r²SCAN gives NbAu4Zn3 (space group P4/mmm) a lightness (L*) of 80, a CIE 1976 a* coordinate of 0.00, a CIELAB b* of -2 and a CIELAB chroma C* of 2.
r²SCAN predicts that Ag5Al4 (space group I4/mmm) has a lightness (L*) of 86, a CIE 1976 a* coordinate of 4, a CIELAB b* of 1 and a CIELAB chroma C* of 4.
r²SCAN gives Lu5Ge3 (space group P63/mcm) a lightness (L*) of 75, a CIE 1976 a* coordinate of 1, a CIELAB b* of 1 and a CIELAB chroma C* of 1.
r²SCAN predicts that Ca3Pd7Zn2 (space group R-3m) has a lightness (L*) of 81, a CIE 1976 a* coordinate of 2, a CIELAB b* of 3 and a CIELAB chroma C* of 4.
r²SCAN predicts that La2NiGa7 (space group P4mm) has a lightness (L*) of 81, a CIE 1976 a* coordinate of 0.00, a CIELAB b* of 2 and a CIELAB chroma C* of 2.
r²SCAN+rVV10 predicts that La4SnAs2S (space group P2/m) has a lightness (L*) of 63, a CIE 1976 a* coordinate of -1, a CIELAB b* of 0.00 and a CIELAB chroma C* of 1.
r²SCAN gives YNi5Sn2 (space group Immm) a lightness (L*) of 75, a CIE 1976 a* coordinate of 4, a CIELAB b* of 6 and a CIELAB chroma C* of 7.
r²SCAN predicts that AuTiS2 (space group R-3m) has a lightness (L*) of 65, a CIE 1976 a* coordinate of -5, a CIELAB b* of 11 and a CIELAB chroma C* of 12.
r²SCAN predicts that pyrite copper ditelluride has a lightness (L*) of 76, a CIE 1976 a* coordinate of 1, a CIELAB b* of 1 and a CIELAB chroma C* of 2.
r²SCAN gives LaAuIn2 (space group Cmcm) a lightness (L*) of 82, a CIE 1976 a* coordinate of -2, a CIELAB b* of 2 and a CIELAB chroma C* of 3.
r²SCAN predicts that LaNiP (space group I41md) has a lightness (L*) of 73, a CIE 1976 a* coordinate of -1, a CIELAB b* of 6 and a CIELAB chroma C* of 6.
r²SCAN gives YRh2Pt3 (space group Cmmm) a lightness (L*) of 84, a CIE 1976 a* coordinate of 2, a CIELAB b* of 4 and a CIELAB chroma C* of 4.
r²SCAN gives Y2CuSi (space group Amm2) a lightness (L*) of 74, a CIE 1976 a* coordinate of -2, a CIELAB b* of 10 and a CIELAB chroma C* of 10.
r²SCAN gives shandite (Ni3Pb2S2) a lightness (L*) of 76, a CIE 1976 a* coordinate of -2, a CIELAB b* of 0.00 and a CIELAB chroma C* of 2.
r²SCAN predicts that Mn2FeIr (space group I-4m2) has a lightness (L*) of 80, a CIE 1976 a* coordinate of -2, a CIELAB b* of 2 and a CIELAB chroma C* of 3.
r²SCAN predicts that Ca2Ni2Si (space group C2/c) has a lightness (L*) of 79, a CIE 1976 a* coordinate of 1, a CIELAB b* of 6 and a CIELAB chroma C* of 6.
r²SCAN predicts that Nb3Al2C (space group P4132) has a lightness (L*) of 78, a CIE 1976 a* coordinate of 2, a CIELAB b* of 4 and a CIELAB chroma C* of 5.
r²SCAN gives BaCuAlGe2 (space group I-4m2) a lightness (L*) of 76, a CIE 1976 a* coordinate of 0.00, a CIELAB b* of -1 and a CIELAB chroma C* of 2.
r²SCAN predicts that Y2Rh3Ir2B4 (space group Fmmm) has a lightness (L*) of 77, a CIE 1976 a* coordinate of -2, a CIELAB b* of 10 and a CIELAB chroma C* of 10.
r²SCAN gives V2B (space group Fddd) a lightness (L*) of 81, a CIE 1976 a* coordinate of -1, a CIELAB b* of 2 and a CIELAB chroma C* of 2.
r²SCAN gives La2IrAu3Ge4 (space group P4mm) a lightness (L*) of 75, a CIE 1976 a* coordinate of -1, a CIELAB b* of 3 and a CIELAB chroma C* of 3.
r²SCAN predicts that RhSi (rhodium silicide) (space group P21/c) has a lightness (L*) of 75, a CIE 1976 a* coordinate of 1, a CIELAB b* of 2 and a CIELAB chroma C* of 2.
r²SCAN predicts that SrPdAl (space group Pnma) has a lightness (L*) of 81, a CIE 1976 a* coordinate of -1, a CIELAB b* of 0.00 and a CIELAB chroma C* of 1.
r²SCAN gives SrPdSi2 (space group Cmcm) a lightness (L*) of 70, a CIE 1976 a* coordinate of 6, a CIELAB b* of 8 and a CIELAB chroma C* of 10.
r²SCAN predicts that Ba2Sr2Pd (space group P4/mmm) has a lightness (L*) of 80, a CIE 1976 a* coordinate of 4, a CIELAB b* of 25 and a CIELAB chroma C* of 26.
r²SCAN+rVV10 predicts that Sr2ZnP (space group Amm2) has a lightness (L*) of 68, a CIE 1976 a* coordinate of -5, a CIELAB b* of 7 and a CIELAB chroma C* of 8.
r²SCAN+rVV10 predicts that Au3Sn2Bi2 (space group C2/m) has a lightness (L*) of 86, a CIE 1976 a* coordinate of -1, a CIELAB b* of -1 and a CIELAB chroma C* of 1.
r²SCAN gives ordered AgIn0.25Ga0.75 (space group Imm2) a lightness (L*) of 91, a CIE 1976 a* coordinate of -1, a CIELAB b* of 1 and a CIELAB chroma C* of 1.
r²SCAN gives Ba2Pt3AgSi4 (space group P-4m2) a lightness (L*) of 80, a CIE 1976 a* coordinate of 0.00, a CIELAB b* of 13 and a CIELAB chroma C* of 13.
r²SCAN predicts that Sc5TiN6 (space group C2/m) has a lightness (L*) of 57, a CIE 1976 a* coordinate of -9, a CIELAB b* of -6 and a CIELAB chroma C* of 11.
r²SCAN gives Ti2Ir (space group Cmcm) a lightness (L*) of 81, a CIE 1976 a* coordinate of 1, a CIELAB b* of 7 and a CIELAB chroma C* of 7.
r²SCAN gives Hf4InC2Se (space group P-6m2) a lightness (L*) of 75, a CIE 1976 a* coordinate of -2, a CIELAB b* of 5 and a CIELAB chroma C* of 5.